Simulation summary

Within LAK on r2SCAN geometries, a metal with a share of the trapped electrons at interstitial H (charge -1; with two electrons trapped on metals) in amorphous indium-gallium oxide (1:1 In:Ga) (remark: such values missed their lab check, which had only other elements; a learned potential made the glass; some sites may ionize in a larger cell; some sites aren't minima in HSE06; most sites include a lasting rearrangement of the glass; most sites are probably less stable than at charge +1) is found to have an unsigned ¹¹⁵In QCC (C_Q), avg. of 47 In sites of 302 MHz, a min. absolute ¹¹⁵In QCC (C_Q, 47 In sites) of 138 MHz, a largest absolute ¹¹⁵In quadrupole coupling constant C_Q among 47 sites where the atom is In of 485 MHz, a spread (1 s.d.) in the absolute value of the nuclear quadrupole coupling constant C_Q of ¹¹⁵In among 47 sites where the atom is indium of 82 MHz, an unsigned ¹¹⁵In QCC (C_Q), avg. of the 8 sites with In–O CN of 3 of 376 MHz and an unsigned ¹¹⁵In QCC (C_Q), avg. of the 26 sites with In–O CN of 4 of 286 MHz.
Within LAK on r2SCAN geometries, a metal with a share of the trapped electrons at an O vacancy (charge 0) in amorphous 3:1:2 indium-gallium-zinc oxide (remark: such values missed their lab check, which had only other elements; a learned potential made the glass; some sites may ionize in a larger cell; some sites include a lasting rearrangement of the glass) is found to have an unsigned ¹¹⁵In QCC (C_Q), avg. of 31 In sites of 238 MHz, a min. absolute ¹¹⁵In QCC (C_Q, 31 In sites) of 100 MHz, a largest absolute ¹¹⁵In quadrupole coupling constant C_Q among 31 sites where the atom is In of 571 MHz, a spread (1 s.d.) in the absolute value of the nuclear quadrupole coupling constant C_Q of ¹¹⁵In among 31 sites where the atom is indium of 106 MHz, an unsigned ¹¹⁵In QCC (C_Q), avg. of the 6 sites with In–O CN of 3 of 315 MHz and an unsigned ¹¹⁵In QCC (C_Q), avg. of the 14 sites with In–O CN of 4 of 242 MHz.